Computed values

According to DFT-r2SCAN, a Nb dopant on an Y site (Nb_Y) in M'-yttrium tantalate (1 in 4) has an a-axis lattice constant of 5.081 Å, a lattice parameter b of 5.468 Å, a unit-cell edge length c of 5.254 Å, a mean distance between the dopant and its 8 nearest neighbours of 2.340 Å and a ΔV/V (per-atom volumes) of -1.427 %.
According to DFT-r2SCAN, a Ni dopant on a Zn site (Ni_Zn) (site 1 of 4) in Ti3NbZn8 in P3m1, trigonal (1 in 24) has an a-axis lattice constant of 5.018 Å, a unit-cell edge length c of 8.063 Å, a mean distance between the dopant and its 6 nearest neighbours of 2.464 Å and a ΔV/V (per-atom volumes) of -0.686 %.
At the DFT-r2SCAN level, Ti2V3Si4 in P21/c shows an a-axis lattice constant of 6.443 Å, a lattice parameter b of 6.436 Å, a unit-cell edge length c of 6.316 Å, a crystal density of 4.862 g/cc, an average nearest-neighbor distance of 2.425 Å and a lattice angle β of the conventional cell of 109.7 deg.
At the DFT-r2SCAN level, a Mn dopant on a Sn site (Mn_Sn) in LiNbO3-type zinc metastannate in R3c, rhombohedral (1 in 8) shows an a-axis lattice constant of 5.237 Å, a unit-cell edge length c of 13.93 Å, a mean distance between the dopant and its 6 nearest neighbours of 1.944 Å and a ΔV/V (per-atom volumes) of -1.922 %.
According to rVV10, a Nb dopant on a Pt site (Nb_Pt) in platinum ditelluride (PtTe2) in C2/m, monoclinic (1 in 12) has an a-axis lattice constant of 6.921 Å, a lattice parameter b of 4.040 Å, a unit-cell edge length c of 6.518 Å, a mean distance between the dopant and its 6 nearest neighbours of 2.863 Å and a ΔV/V (per-atom volumes) of 0.270 %.
According to DFT-HSE06, a F dopant on an O site (F_O) (site 2 of 4) in TeSO4 in Cc, monoclinic (1 in 16) has an a-axis lattice constant of 8.109 Å, a lattice parameter b of 12.51 Å, a unit-cell edge length c of 4.524 Å, a mean distance between the dopant and the closest atom of 1.894 Å and a ΔV/V (per-atom volumes) of 3.874 %.
According to DFT-r2SCAN, Ti3Pd5 in P4/mmm, tetragonal has an a-axis lattice constant of 3.275 Å and a unit-cell edge length c of 11.45 Å. In experiments on it, a = 3.263, c = 11.436 Å (tetragonal tP8).
At the r2SCAN+D3(BJ) level, Ta substituting for Mo in V2MoSe6 in P-1 (1 in 4) shows an a-axis lattice constant of 3.329 Å, a lattice parameter b of 7.425 Å, a unit-cell edge length c of 8.095 Å, a mean distance between the dopant and its 6 nearest neighbours of 2.567 Å and a ΔV/V (per-atom volumes) of 0.835 %.
At the DFT-r2SCAN level, LaYGaAl in F-43m shows an a-axis lattice constant of 7.387 Å.
According to DFT-r2SCAN, a Ga dopant on a Zn site (Ga_Zn) in wurtzite-stannite copper zinc germanium sulfide (25% Ga) has an a-axis lattice constant of 7.512 Å, a lattice parameter b of 6.474 Å, a unit-cell edge length c of 6.164 Å, a mean distance between the dopant and its 4 nearest neighbours of 2.304 Å and a ΔV/V (per-atom volumes) of 1.115 %.
At the DFT-r2SCAN level, a Sb dopant on a Ge site (Sb_Ge) in stannite copper cadmium germanium selenide in I-42m, tetragonal (1 in 4) shows an a-axis lattice constant of 5.800 Å, a unit-cell edge length c of 11.24 Å, a mean distance between the dopant and its 4 nearest neighbours of 2.662 Å and a ΔV/V (per-atom volumes) of 2.348 %.
At the DFT-r2SCAN level, CaYPd6 in P4/mmm, tetragonal shows an a-axis lattice constant of 4.091 Å and a unit-cell edge length c of 8.203 Å.
According to DFT-r2SCAN, a Zn dopant on a Fe site (Zn_Fe) in FePt2Ni in P4mm, tetragonal (1 in 8) (remark: doubtful: the cells may differ in a second way, such as a distortion that only some of them made, so their differences needn't come from the stated change) has an a-axis lattice constant of 2.752 Å, a unit-cell edge length c of 7.119 Å and a mean distance between the dopant and its 12 nearest neighbours of 2.631 Å.
According to DFT-r2SCAN, a Sn dopant on an In site (Sn_In) (site 5 of 5) in In5AlAs6 in Pm, monoclinic (1 in 10) has an a-axis lattice constant of 7.435 Å, a lattice parameter b of 4.285 Å, a unit-cell edge length c of 10.49 Å, a mean distance between the dopant and its 4 nearest neighbours of 2.662 Å and a ΔV/V (per-atom volumes) of 1.415 %.
According to HSE06+D3, Zr3S5Te in P31m, trigonal has an a-axis lattice constant of 6.428 Å, a unit-cell edge length c of 6.328 Å, a crystal density of 4.119 g/cc, an average nearest-neighbor distance of 2.589 Å and a mean interlayer spacing ⟨d⟩ of 6.328 Å.
At the DFT-r2SCAN level, ZrPdGe in P21/m, monoclinic shows an a-axis lattice constant of 6.722 Å, a lattice parameter b of 3.975 Å and a unit-cell edge length c of 11.54 Å.